{"compound": "hexagonal Ca2IrZn3", "space_group": "P63/mmc", "method": "r2SCAN", "Ca 3d PDOS at EF (states/eV/Ca atom)": 0.57, "Ir 5d PDOS at EF (states/eV/Ir atom)": 0.59, "Zn 3d PDOS at EF (states/eV/Zn atom)": 0.012}
{"compound": "HfNiRhGa", "space_group": "F-43m", "method": "r2SCAN", "Hf 5d PDOS at EF (states/eV/Hf atom)": 0.30, "Ni 3d PDOS at EF (states/eV/Ni atom)": 0.42, "Rh 4d PDOS at EF (states/eV/Rh atom)": 0.44, "Ga 4s PDOS at EF (states/eV/Ga atom)": 0.016, "Ga 4p PDOS at EF (states/eV/Ga atom)": 0.21}
{"compound": "orthorhombic Co2La2Sn", "space_group": "Cmmm", "method": "r2SCAN", "La 5d PDOS at EF (states/eV/La atom)": 0.51, "La 4f PDOS at EF (states/eV/La atom)": 0.076, "Co 3d PDOS at EF (states/eV/Co atom)": 0.47, "Sn 5s PDOS at EF (states/eV/Sn atom)": 0.036, "Sn 5p PDOS at EF (states/eV/Sn atom)": 0.53}
{"compound": "orthorhombic AgHg2Pd3", "space_group": "Cmmm", "method": "r2SCAN", "Pd 4d PDOS at EF (states/eV/Pd atom)": 0.15, "Ag 4d PDOS at EF (states/eV/Ag atom)": 0.044, "Hg 5d PDOS at EF (states/eV/Hg atom)": 0.017}
{"compound": "tetragonal Co4Si6Y", "space_group": "I-42m", "method": "r2SCAN", "Y 4d PDOS at EF (states/eV/Y atom)": 0.29, "Co 3d PDOS at EF (states/eV/Co atom)": 0.68, "Si 3p PDOS at EF (states/eV/Si atom)": 0.24}
{"compound": "BaAg2Zn5", "space_group": "Immm", "method": "r2SCAN", "Ba 5d PDOS at EF (states/eV/Ba atom)": 1.05, "Ag 4d PDOS at EF (states/eV/Ag atom)": 0.038, "Zn 3d PDOS at EF (states/eV/Zn atom)": 0.005}
{"compound": "trigonal Ir2Ti3Zn", "space_group": "P-3m1", "method": "r2SCAN", "Ti 3d PDOS at EF (states/eV/Ti atom)": 1.07, "Ir 5d PDOS at EF (states/eV/Ir atom)": 0.50, "Zn 3d PDOS at EF (states/eV/Zn atom)": 0.014}
{"compound": "orthorhombic AlMg14O16Zn", "space_group": "Pmmm", "method": "r2SCAN", "Zn 3d PDOS at EF (states/eV/Zn atom)": 0.002, "Al 3p PDOS at EF (states/eV/Al atom)": 0.006, "O 2p PDOS at EF (states/eV/O atom)": 0.009}
{"compound": "Sc2IrGa", "space_group": "P4/mmm", "method": "r2SCAN", "Sc 3d PDOS at EF (states/eV/Sc atom)": 0.45, "Ir 5d PDOS at EF (states/eV/Ir atom)": 0.78, "Ga 4s PDOS at EF (states/eV/Ga atom)": 0.048, "Ga 4p PDOS at EF (states/eV/Ga atom)": 0.21}
{"compound": "NiRhGa2", "space_group": "P4/mmm", "method": "r2SCAN", "Ni 3d PDOS at EF (states/eV/Ni atom)": 0.68, "Rh 4d PDOS at EF (states/eV/Rh atom)": 0.62, "Ga 4s PDOS at EF (states/eV/Ga atom)": 0.044, "Ga 4p PDOS at EF (states/eV/Ga atom)": 0.22}
{"compound": "trigonal As2C2HfNb3", "space_group": "P3m1", "method": "r2SCAN", "Hf 5d PDOS at EF (states/eV/Hf atom)": 0.26, "Nb 4d PDOS at EF (states/eV/Nb atom)": 0.42, "C 2p PDOS at EF (states/eV/C atom)": 0.064, "As 4s PDOS at EF (states/eV/As atom)": 0.011, "As 4p PDOS at EF (states/eV/As atom)": 0.11}
{"compound": "trigonal CEu2N2O2", "space_group": "P-3m1", "method": "r2SCAN", "Eu 5d PDOS at EF (states/eV/Eu atom)": 0.015, "Eu 4f PDOS at EF (states/eV/Eu atom)": 0.63, "C 2p PDOS at EF (states/eV/C atom)": 0.001, "O 2p PDOS at EF (states/eV/O atom)": 0.066, "N 2p PDOS at EF (states/eV/N atom)": 0.11}